{"formula": "HCOOH(ads) → HCOO(ads) + H(ads) on Ru(0001) at a CH2CHCHCH2 precoverage of 2.0 nm⁻²", "case": "periodic surface cell of 1.02 square nanometres", "xc": "rev-vdW-DF2", "remark": "this method missed its lab check on clean surfaces' barriers; any barrier to entering the layer is left out", "TS energy vs. gas-phase reactant [eV]": -0.73}